{"compound": "PuCa₂Na₃O₆", "space_group": "C2/m", "method": "r2SCAN+U", "total magnetic moment per atom [Bohr magnetons per atom]": 0.25}
{"compound": "Ga₄Cu₂RhSr", "space_group": "R-3m", "method": "DFT-r2SCAN", "volume-normalized absorption cross section of a small nanosphere in water (400–700 nm) [μm²/μm³]": 22, "volume-normalized absorption cross section of a small nanosphere in water (700–1350 nm) [μm²/μm³]": 4.6}